First-principles data

r2SCAN run on (001) La₅Si₃ surface (I4/mcm), top layer a half layer of Si, then 2 La finished: scalar surface stress ½ Tr f (positive if tensile) = 0.5 N/m
r2SCAN run on (0001) Mg₂Ni₃Si Laves phase surface, top layer a half layer of Si, then Mg finished: scalar surface stress ½ Tr f (positive if tensile) = 2.2 N/m
r2SCAN run on Ca2PdGe3 (P6/mmm), (20-21) surface, ending in PdGe3 over 4 Ca finished: scalar surface stress ½ Tr f (positive if tensile) = 0.5 N/m
r2SCAN run on (101) Ba₂Nb₅O₉ surface (P4/mmm), top layer a half layer of NbO, then BaNbO finished: scalar surface stress ½ Tr f (positive if tensile) = 1.7 N/m
r2SCAN run on (0001) ScCo₃B₂ surface (P6/mmm), top layer a half layer of ScB₂, then 3 Co finished: scalar surface stress ½ Tr f (positive if tensile) = 0.0 N/m
r²SCAN+rVV10 run on (101̄3) La₂Fe₂I surface (P6₃/mmc), top layer LaFe, then LaFe and I finished: scalar surface stress ½ Tr f (positive if tensile) = 0.4 N/m
r2SCAN run on (0001) Ba₆Y₂W₃O₁₈ surface (R3̄m), top layer Ba, then 3 O finished: scalar surface stress ½ Tr f (positive if tensile) = 0.1 N/m
r2SCAN run on (401̄) Cu₂ZrTe₂Se surface (C2/m), top layer Te, then Cu and Te finished: scalar surface stress ½ Tr f (positive if tensile) = 0.1 N/m
r2SCAN run on (310) CaC₂ surface (I4/mmm), top layer a half layer of CaC₂, then CaC₂ finished: scalar surface stress ½ Tr f (positive if tensile) = 0.6 N/m
r2SCAN run on SrAu2Ga2 (P4/nmm), (112) surface, ending in AuGa over Sr2Au2Ga2 finished: scalar surface stress ½ Tr f (positive if tensile) = 0.8 N/m
r2SCAN run on (010) TiV₃O₈ surface (Cm), top layer TiV₃O₈, then TiV₃O₈ finished: scalar surface stress ½ Tr f (positive if tensile) = 1.2 N/m
r2SCAN run on (0001) Ho₂O₂S surface (P3̄m1), top layer O, then Ho (remark: 4f levels left out) finished: scalar surface stress ½ Tr f (positive if tensile) = 4.6 N/m
r2SCAN run on (111) Nb₂Co₇ surface (Fmmm), top layer a half layer of Co, then Nb finished: scalar surface stress ½ Tr f (positive if tensile) = 2.6 N/m
r2SCAN run on (001) ZrMnP surface (Pnma), top layer Mn, then P finished: scalar surface stress ½ Tr f (positive if tensile) = 0.7 N/m
r2SCAN run on (001) NbCo₂B surface (P2₁/c), top layer Nb, then B finished: scalar surface stress ½ Tr f (positive if tensile) = 3.1 N/m
r2SCAN run on (101̄1) Zr₅Sb₃P surface (P6₃/mcm), top layer a half layer of Zr₂P, then ZrSb, ZrSb, ZrSb, Zr₂P and Sb finished: scalar surface stress ½ Tr f (positive if tensile) = 1.6 N/m
r2SCAN run on Zr3Ru4Sb (R-3m), (01-12) surface, ending in half a plane of Zr over 2 Ru finished: scalar surface stress ½ Tr f (positive if tensile) = 1.5 N/m
r2SCAN run on Mg2Rh (I4/mmm), (101) surface, ending in Mg over Rh finished: scalar surface stress ½ Tr f (positive if tensile) = 1.4 N/m
r2SCAN run on (010) K₃NpO₄(OH)₂·2H₂O surface (P2₁/c), top layer H, then KO finished: scalar surface stress ½ Tr f (positive if tensile) = 0.3 N/m
r2SCAN run on (1̄21) Ag₂BiS₃ surface (P1̄), top layer 3 S, then Ag₄Bi₂ finished: scalar surface stress ½ Tr f (positive if tensile) = 0.3 N/m
r²SCAN+rVV10 run on (001) Te surface (C2/m), top layer a half layer of Te, then Te and Te finished: scalar surface stress ½ Tr f (positive if tensile) = 0.1 N/m
r2SCAN run on (311) Gd₂ZnO₄ surface (C2/m), top layer a half layer of Gd₂ZnO, then a half layer of O, a half layer of O, a half layer of Gd₂ZnO and Gd₂ZnO finished: scalar surface stress ½ Tr f (positive if tensile) = 0.9 N/m
r²SCAN+rVV10 run on IrF5 (C2/c), (510) surface, ending in F over half a plane of F, half a plane of F, F, 2 Ir and 4 F finished: scalar surface stress ½ Tr f (positive if tensile) = 0.0 N/m
r2SCAN run on Nb2Si (Pnma), (100) surface, ending in half a plane of Si over Nb finished: scalar surface stress ½ Tr f (positive if tensile) = 3.6 N/m
r²SCAN+rVV10 run on (021) CaBi₂ surface (Cmcm), top layer Bi, then Bi and Ca finished: scalar surface stress ½ Tr f (positive if tensile) = 1.0 N/m
r2SCAN run on (001) GdRhIn₂ surface (Cmcm), top layer In, then GdRh finished: scalar surface stress ½ Tr f (positive if tensile) = 2.0 N/m
r2SCAN run on (011̄2) Tl₆TeO₆ surface (R3̄), top layer TlO, then Tl finished: scalar surface stress ½ Tr f (positive if tensile) = 0.0 N/m
r2SCAN run on (001) ScC surface (Pnma), top layer Sc, then 2 C, Sc and Sc finished: scalar surface stress ½ Tr f (positive if tensile) = 0.1 N/m
r²SCAN+rVV10 run on (001) Y₆AsP₂Te₃ surface (C2/m), top layer a half layer of Te, then 3 Y finished: scalar surface stress ½ Tr f (positive if tensile) = 0.8 N/m
r2SCAN run on Pd4B (C2/c), (010) surface, ending in 2 Pd over B finished: scalar surface stress ½ Tr f (positive if tensile) = 1.3 N/m
r2SCAN run on (103) HfTi₂N₂ surface (Immm), top layer Ti, then HfN₂ finished: scalar surface stress ½ Tr f (positive if tensile) = 3.6 N/m
r2SCAN run on (101) L10-ordered MnGa surface, top layer MnGa, then MnGa finished: scalar surface stress ½ Tr f (positive if tensile) = 1.4 N/m